bare (0001)-oriented ruthenium surface, C atom (in C6H6N; bonded to H and 2 C, and to Ru of the surface; C-C 1.43 to 1.44 Å, C-surface Ru 2.49 Å; one of 2 alike) of the adsorbed product of the step aniline → NHPh* + H* (aniline dissociates at a bond to H), surface coverage 0.99 nm⁻² / r²SCAN+rVV10 (remark: the product may have lower forms) / bond length d(C-H): 1.09 Å / perpendicular height above the outermost heavy atom of the adsorbate-free substrate: 2.1 Å
the gas-phase dissociative ionization e⁻ + IrH(PF3)3 → IrH(PF3)2 + PF3⁺ + 2 e⁻ / r²SCAN-D4//ωB97X-D3(BJ) (remark: not checked against measurements) / reaction threshold energy from thermochemistry at 0 K: 13.32 eV
Si nitride Si-N bond cleavage by OH⁻ (Si(OH)3-NHSiH3 cluster, aqueous phase), with 3 extra explicit water molecules and 1 M etchant, via an associative route other than the lowest route identified / r²SCAN-D4/SMD//B3LYP-D4 (remark: this method missed its lab check; ωB97M-V's Si-N barriers are far below those from measured etch rates) / Gibbs free energy barrier at 25 °C (largest rise from the reactants or any preceding minimum): 56.6 kJ mol⁻¹
WRh3 in P63/mmc / r²SCAN + Boltzmann transport with electron-phonon scattering (remark: this method missed its lab check) / a-axis phonon-limited resistivity at 295 K: 22.8 uOhm cm / electrical resistivity due to phonon scattering at 295 K, current along c: 18.8 uOhm cm / 295 K lattice-scattering resistivity ρph (harmonic mean over the three principal axes): 21.3 uOhm cm / phonon-limited electron mean free path at 295 K, calculated as ρλ divided by the phonon-limited resistivity: 4.84 nm
gaseous WBr6, name: tungsten hexabromide / ωB97X-D3(BJ) / ZPE: 0.142 eV / harmonic wavenumber of the lowest-frequency vibration: 36 cm⁻¹ / ω_max (harmonic): 269 cm⁻¹
a-InZnO (In:Zn = 2:1), In atom (neighbours O at 2.02, 2.05, 2.09 and 2.13 Å; nearest metal In at 3.22 Å; 2.42 Å from the defect) at an O vacancy (charge +2; the missing O was bonded to 3 In; nearest metals In at 2.2 Å, In at 2.4 Å, In at 2.6 Å, In at 3.2 Å and Zn at 3.3 Å) / r2SCAN (remark: not checked against measurements; a learned potential made the glass; without the cell's charged background, about 0.2 eV higher per unit of positive charge; with the core hole its sign may differ) / In 1s XPS binding energy shift (initial-state approximation) referenced to the mean of all In sites in the defect-free film: 0.43 eV / initial-state contribution to the In 1s binding energy shift, referenced to the same atom with no defect present: 0.54 eV
a-InGaZnO4 at a low density of 5.24 g/cm³, Ga atom (bonded to 4 O; 2.70 Å from the defect) at an O vacancy holding two H (charge 0; as two H on metals; the missing O was bonded to 2 Ga and 2 Zn; nearest metals Ga at 1.8 Å, Zn at 2.1 Å, Ga at 2.7 Å, Zn at 2.7 Å and Zn at 3.6 Å) / HSE06 on r²SCAN geometries (remark: such values missed their lab check; a learned potential made the glass; includes a lasting rearrangement of the glass) / C_Q(⁷¹Ga): -15.0 MHz
GaN(0001), with three Cl for every four top Ga atoms, etch step *GaCl2 + HF(g) → *GaCl2-F + H (on 1 N) (HF splitting its H-F bond), 1.05 nm² cell / r²SCAN+rVV10 (remark: not checked against measurements; the polar slab has an unscreened field) / E_ads before reaction (negative = bound): -0.52 eV
gas-phase reaction Si(iPr)F3 → SiHF3 + propene / transition-state theory on ωB97M(2)//PBE0-D3(BJ) (remark: not checked against measurements) / log10 of the first-order rate coefficient at the high-pressure limit, in s⁻¹, at 200 °C: -26.5 / log10 of the first-order rate coefficient at the high-pressure limit, in s⁻¹, at 300 °C: -19.5 / log10 of the first-order rate coefficient at the high-pressure limit, in s⁻¹, at 400 °C: -14.7
H loss from cyclo[C(CH2CH3)(SiH)CHCHCHCH]* to the surface, giving cyclo[C(CH2CH3)(Si)CHCHCHCH]* + H*, on Ni/Si-terminated NiSi(111) / harmonic transition-state theory on RPBE//rev-vdW-DF2 / log10 kb (s⁻¹ per site, unit coverages) at 300 °C: 5.0
amorphous In-Ga oxide (In:Ga = 1:1), In atom (bonded to 5 O and 1 H; to 6 O without the defect; 2.26 Å from the defect) at an O vacancy holding two H (charge +2; as one H on metal and a hydroxyl; the missing O was bonded to 2 In and 1 Ga; nearest metals Ga at 1.9 Å, In at 2.3 Å, In at 2.3 Å, Ga at 3.6 Å and In at 3.7 Å) / LAK on r²SCAN geometries (remark: such values missed their lab check, which had only other elements; a learned potential made the glass) / ¹¹⁵In quadrupolar coupling constant C_Q: -106 MHz
interstitial H near the a-SiO2/a-InGaZnO4 interface, 6.0 Å from interface 2 in a-SiO2, bonded to 1 O for q = +1 and to 1 Si for q = -1 / HSE06 (remark: one site in one model; its depth differs with its charge; this method missed its lab check) / disproportionation energy U_eff for 2 D^q → D^(q+1) + D^(q−1), q = 0: -3.11 eV
RuAl in Pm-3m, in shear on (123) along [11-1], other stresses relaxed / r2SCAN (remark: this method missed its lab check; run without spin, though a magnetic state lies lower at the highest stress; in r2SCAN an instability sets in before the peak) / theoretical shear strength at the first true-stress peak: 20.9 GPa / ratio of ideal shear strength to shear modulus: 0.203
initially bare wurtzite ZnO(10-10) after O → 2 F substitution of 1.5 O per nm², in-plane supercell area: 1.34 nm2 / HSE06//r²SCAN+rVV10 / E_vac(modified) − E_vac(unmodified), each relative to the potential deep in the slab: 0.46 eV
the reaction CH2NH* → CHNH* + H* on Si-terminated hexagonal MoSi2(10-11) / harmonic transition-state theory on optB88-vdW//rev-vdW-DF2 (remark: the same calculation in rev-vdW-DF2 missed its lab check on barriers) / log10 kf(200 °C) in s⁻¹: 2.8 / log10 kf(300 °C) in s⁻¹: 4.6 / log10 kf(400 °C) in s⁻¹: 5.9 / log10 kb (s⁻¹ per site, unit coverages) at 300 °C: 3.0 / log10 of the reactive uptake coefficient per gas-surface collision at T = 300 °C: 0.0
H/Si(001)-(2×1), H-covered everywhere but the reaction site, reaction SiHCl3(g) → SiHCl2* + Cl* (dissociative adsorption; SiHCl2 goes to the As atom and Cl to the Si atom) at the two atoms of one dimer (bare Si and bare As), 2.36 nm² simulation cell / transition-state theory on HSE06-D3(BJ)//r²SCAN+rVV10 with a ωB97M-V cluster correction (remark: r2SCAN+rVV10 missed its lab check on barriers) / decadic logarithm of the rate per available site in 1/s, from the gas phase over the barrier, at 1 Torr and 400 °C: -3.5 / decadic logarithm of the rate per available site in 1/s, from the gas phase over the barrier, at 1 Torr and 600 °C: -2.3 / decadic logarithm of the rate per available site in 1/s, from the gas phase over the barrier, at 1 Torr and 800 °C: -1.5 / decadic logarithm of the rate per available site in 1/s, from the gas phase over the barrier, at 1 Torr and 1000 °C: -0.9 / log10(k/s⁻¹) from the adsorbed state at 400 °C: 4.5 / log10(k/s⁻¹) from the adsorbed state at 600 °C: 6.2
Hf5ZnSb3 in P63/mcm, r2SCAN-optimized geometry / PBEsol / ⟨vF⟩: 3.75 ×10⁵ m/s
t-Hf0.5Zr0.5O2:Be (P42/nmc) with 3.12% Be on the cation sublattice and 1.56% charge-compensating V_O on the O sublattice, Zr16Hf15BeO63 SQS supercell, one configuration, matched to the polar phase's (111) plane at -2% biaxial strain, own lowest-energy orientation / PBEsol (remark: the same calculation in r2SCAN+rVV10 missed its lab check; the tetragonal cell is distorted, and is tetragonal only on average) / average low-frequency dielectric constant at constant strain: 33.9 / static permittivity normal to the film at fixed strain, with its fourfold axis at about 55° to the film's normal: 30.6 / lowest principal static dielectric constant at constant strain: 18.9 / intermediate principal component of the static permittivity tensor (clamped): 34.8 / maximum principal value of the clamped static dielectric tensor (constant strain): 48.0
clean TiN(100), surface Ti atom (bonded to 5 N, and to I of the adsorbate; 0.1 Å below the adsorbate-free surface's top heavy atom) beside intact adsorbed EtI, surface coverage 0.86 nm⁻² / PBEsol ΔSCF on r²SCAN+rVV10 geometries (remark: its lab check passed, but had no case like this) / Ti 2p3/2 CLS relative to the substrate component: 0.06 eV
organosilicate glass (SiCOH) with 25% of the bridging O atoms replaced by CH2 (Si32C16O48H32 supercell), reaction Si-O + H2 → Si-H + H-O of one molecule with one Si-O bond, one 1.63 Å bond taken as typical, in a 128° Si–O–Si linkage with 4 O on the attacked Si and 2 Si on the leaving-group O, on reaching the transition state / r²SCAN+rVV10 (remark: the glass is a bond-switching model) / partial charge of the attacked silicon from Bader analysis: 3.21 e / net Bader charge on the departing O: -1.53 e / net Bader charge on the reacting molecule's attacking H: -0.52 e / q_Bader(transferred H): 0.46 e
gaseous SiOF(OH), name: fluoro(hydroxo)oxosilicon / ωB97X-D3(BJ) / ZPE: 0.587 eV / harmonic wavenumber of the lowest-frequency vibration: 323 cm⁻¹ / ω_max (harmonic): 3890 cm⁻¹
bare (001) surface of monoclinic HfO2, surface Hf atom (bonded to 4 O, and to Cl of the adsorbate; 0.5 Å below the adsorbate-free surface's top heavy atom) beside reacted MoO2Cl2 (split into ClMoO2 (on Hf and O) and Cl (on Hf)), surface coverage 0.95 nm⁻² / HSE06 ΔSCF on r²SCAN+rVV10 geometries (remark: its lab check passed, but had no case like this; the surface is metastable, as it has a lower form; other products may be lower; less sure for a transition metal in a compound) / Hf 4f7/2 CLS relative to the substrate component: 0.18 eV
regular Si-O bond near the interface of Si4O5N2 on Si(001), 0.7 Å into the Si from interface 1, total charge 0, reaction: Si-O + H2 → Si-H + H-O / r2SCAN (remark: one path at one site in one model; only H's modes are counted; not checked against measurements) / ZPE correction to the forward barrier (H): -0.012 eV / zero-point energy correction to the forward activation energy, with deuterium: -0.008 eV / ZPVE correction to the reverse reaction barrier with H: -0.121 eV / ΔZPE‡_rev (D): -0.085 eV / reaction-energy shift from zero-point motion for ¹H: 0.109 eV / ZPE correction to ΔE_rxn with D in place of H: 0.077 eV
gas-phase reaction ZrF4 + CH3OH → Zr(CH3O)F3 + HF / r²SCAN-D4//ωB97X-D3(BJ) (remark: the same calculation in ωB97M-V missed its lab check on transition metals' reaction enthalpies) / ΔH_rxn at 298 K: 32.4 kJ mol⁻¹
C_i at the Σ3 (112)[1-10] STGB in CsCl-type NiAl, number of solute atoms per unit GB area = 1.24 nm⁻² / LAK + Landauer transport (remark: the same calculation in r2SCAN missed its lab check on pure metals' clean boundaries) / additional specific resistance due to the solute: 0.088 fΩ m² / specific resistance: 0.393 fΩ m² / mean electron reflectivity: 29.1 % / Landauer conductance per unit cross-sectional area: 0.7410 ×10¹⁵ S/m²
Cl/Mo(100) with 5.1 Cl atoms nm⁻² adsorbed on the originally clean surface, reaction 1/2 Cl2(g) → Cl(surface), in-plane supercell area: 0.79 nm2 / RPBE//r²SCAN+rVV10 (remark: r2SCAN+rVV10 missed its lab check; a rebuilt layer, which a real surface needn't reach; r2SCAN+rVV10's magnetism here may be an artefact) / ΔEr averaged over coverage from 0 to this value: -2.84 eV / mean reaction energy between 2.5 nm⁻² and this coverage: -2.81 eV
CH3F on N-terminated ε-TaN(10-11) / detailed balance with unit sticking on rev-vdW-DF2 (remark: this method missed its lab check on binding energies) / log10 of the desorption rate constant in s⁻¹ at 200 °C: 7.3 / log10 of the desorption rate constant in s⁻¹ at 300 °C: 8.6 / log10 of the desorption rate constant in s⁻¹ at 400 °C: 9.5
TiSi2 in Fddd, interstitial Br, most stable site, Br takes a site of Si and pushes that atom out, Br next to 5 Ti and 10 Si, host Si displaced off the lattice sites, Br taken from Br2 gas / r²SCAN+rVV10 on rescaled r²SCAN geometries (remark: not checked against measurements) / energy of solution ΔE_sol (ZPE not included): 3.79 eV / heat of solution with the ZPE correction calculated in r2SCAN: 3.82 eV
V(100) substrate with a pseudomorphic Al coating, 2 atomic layers / r²SCAN+rVV10 (remark: the slab's magnetism may be an artefact) / Φ: 4.24 eV / minimum first-layer–substrate V distance: 2.63 Å / Bader atomic charge averaged over the first layer: -0.10 e / size of the outermost atomic layer's Hirshfeld spin moment, per atom: 0.00 Bohr magnetons
Al2O3/Ge(001) stack, O atom (bonded to 3 Al at 1.75 to 2.17 Å; 5.4 Å into the amorphous Al2O3 from the interface) in a stack / HSE06 ΔSCF (remark: atoms' shifts narrowly missed their lab check; one small model of the interface) / O 1s binding energy shift relative to the average inside the amorphous Al2O3: -0.53 eV
Al on Hf's site in a stack of monoclinic HfO2(010) between TiN(001) electrodes, 3.3 Å from the electrode's outer plane at interface 1, in the monoclinic HfO2, at a site bonded to 7 O, 9.4×10¹³ per cm² / PBEsol (remark: one site in one model; only its sign was checked against measurements) / change in the barrier to electrons at the gate electrode (positive when the effective work function goes up): 0.06 eV
clean Si0.25Ge0.75(001)-(2×1) strained to Si (−3.0%), reaction SiH3CH3(g) → SiH2CH3* + H* (dissociative adsorption) at the two atoms of one dimer (bare Si and bare Si), 2.36 nm² simulation cell / RPBE//r²SCAN+rVV10 (remark: not checked against measurements; one random arrangement of the alloy) / E_ads before reaction (negative = bound): 0.04 eV / ΔE_rxn from the separated reactants to the product: -1.49 eV